Calculated properties

compound	space group	system	method	remark	result
triclinic barium hexafluoroantimonate	P-1	O(F), site 2i at 0.13 0.46 0.85	r2SCAN+rVV10 with HSE06 band edges	further charges may be stable	trap level E_t − E_v (0/1−) 4.26 eV; trap depth E_c − E_t (0/1−) 3.12 eV
baddeleyite-type hafnium oxide	-	Ca(Hf)–Si(Hf) complex	r²SCAN	the host may rearrange around Ca_Hf–Si_Hf(0)	trap level E_t − E_v (0/2−) 0.75 eV
tetragonal ordered In₀.₇₅Al₀.₂₅Sb	I-42m	Sbᵢ	r2SCAN+rVV10 with HSE06 band edges	-	trap level E_t − E_v (1+/0) 0.50 eV; trap depth E_c − E_t (1+/0) 0.33 eV; trap level E_t − E_v (0/1−) 0.81 eV; trap depth E_c − E_t (0/1−) 0.02 eV
triclinic In2 S2 Se2 Zn1	P1	V(S), site 1a at 0.62 0.09 0.75	DD-RSH-CAM	-	trap level E_t − E_v (2+/0) 0.99 eV; trap depth E_c − E_t (2+/0) 1.63 eV
cubic ordered Cd₀.₂₅Zn₀.₇₅Se	P-43m	F(Se)	HSE	-	trap level E_t − E_v (1+/1−) 1.96 eV; trap depth E_c − E_t (1+/1−) 0.14 eV
21R-silicon carbide	-	Al(C), site 3a at 0 0 0.27	r2SCAN with HSE06 band edges	further charges may be stable	trap level E_t − E_v (3+/2+) 0.85 eV; trap depth E_c − E_t (3+/2+) 1.89 eV; trap level E_t − E_v (2+/1+) 0.86 eV; trap depth E_c − E_t (2+/1+) 1.87 eV; trap level E_t − E_v (1+/0) 1.50 eV; trap depth E_c − E_t (1+/0) 1.24 eV
orthorhombic Cu1 P2 Se1	Pbca	V(Cu)	r2SCAN+rVV10 with HSE06 band edges	-	trap level E_t − E_v (0/1−) 0.06 eV; trap depth E_c − E_t (0/1−) 1.40 eV
monoclinic ZrO2	P21/c	interstitial Mo	HSE	further charges may be stable	trap level E_t − E_v (3+/2+) 2.88 eV; trap depth E_c − E_t (3+/2+) 2.37 eV; trap level E_t − E_v (2+/1+) 3.32 eV; trap depth E_c − E_t (2+/1+) 1.94 eV; trap level E_t − E_v (1+/0) 4.23 eV; trap depth E_c − E_t (1+/0) 1.03 eV